Calculations on Cu3Au-type Pt3Sn with r²SCAN yield a volumetric mass density of 17.92 g/cm3, a cohesive energy of the solid of 5.47 eV atom⁻¹ and a density of states at the Fermi level of 0.303 per eV per atom. Calculations on Mg2CuIn (Fm-3m, #225) with r²SCAN yield a volumetric mass density of 5.05 g/cm3, an energy above the convex hull of competing phases of 103 meV/atom, a cohesive energy of the solid of 2.46 eV atom⁻¹ and a density of states at the Fermi level of 0.31 per eV per atom. Calculations on Hg2CrO5 (C2/m, #12) with r2SCAN+U yield a volumetric mass density of 6.62 g/cm3. Calculations on orthorhombic antiperovskite Ca3AsN with r²SCAN yield a volumetric mass density of 3.26 g/cm3, an energy above the convex hull of competing phases of -145 meV/atom and a cohesive energy of the solid of 4.08 eV atom⁻¹. With r²SCAN, we obtain for EuFeF6 (R-3, #148) a volumetric mass density of 4.07 g/cm3, an energy above the convex hull of competing phases of 71 meV/atom and a cohesive energy of the solid of 4.75 eV atom⁻¹. Calculations on KNb(BO3)2 (R-3) with r2SCAN+rVV10 yield a volumetric mass density of 3.39 g/cm3, an energy above the convex hull of competing phases of 31 meV/atom and a cohesive energy of the solid of 6.45 eV atom⁻¹. Calculations on Y2AsO2 (Cmce) with r²SCAN yield a volumetric mass density of 4.98 g/cm3, an energy above the convex hull of competing phases of 71 meV/atom and a cohesive energy of the solid of 6.35 eV atom⁻¹. Calculations on Y2CuP2I (R3m, #160) with r2SCAN+rVV10 yield a volumetric mass density of 5.05 g/cm3, an energy above the convex hull of competing phases of 98 meV/atom and a cohesive energy of the solid of 4.90 eV atom⁻¹. With r2SCAN+rVV10, we obtain for LuInS2 (R-3m, #166) a volumetric mass density of 6.09 g/cm3, an energy above the convex hull of competing phases of 51 meV/atom and a cohesive energy of the solid of 4.93 eV atom⁻¹. With r2SCAN+rVV10, we obtain for CsS3 (P-1, #2) a volumetric mass density of 3.15 g/cm3, an energy above the convex hull of competing phases of -6 meV/atom and a cohesive energy of the solid of 3.19 eV atom⁻¹. Experiment gives CsS3 (P-1) a density of 3.076 g/cm³ (triclinic). With r2SCAN+rVV10, we obtain for FeTiTe (F-43m, #216) a volumetric mass density of 7.77 g/cm3, an energy above the convex hull of competing phases of 130 meV/atom and a cohesive energy of the solid of 4.55 eV atom⁻¹. With r²SCAN, we obtain for TbMgNi (Cmcm) a volumetric mass density of 6.33 g/cm3, an energy above the convex hull of competing phases of -10 meV/atom and a density of states at the Fermi level of 0.64 per eV per atom.